DFT results

## orthorhombic Sr2AlTiS5 (space group Cmc21)
HSE06 results
computed minimum direct band gap: 2.46 eV

## NiCuAu2 (space group Cmmm)
r2SCAN results
nearest-neighbour bond length d(Cu–Au): 2.67 Å
nearest-neighbour bond length d(Ni–Au): 2.67 Å

## monoclinic BaZn3Ge2 (space group C2/m)
r2SCAN results
elastic constant C46: 2.6 GPa

## La6PtAs2S3 (space group C2/m)
r²SCAN+rVV10 results
arsenic electric field gradient (Vzz): 1.34 ×10²¹ V/m²
electric field gradient asymmetry η at the arsenic nucleus: 0.38
magnitude of e²qQ/h at the As site: 10.1 MHz
position of the highest-frequency peak in the arsenic NQR spectrum: 5.15 MHz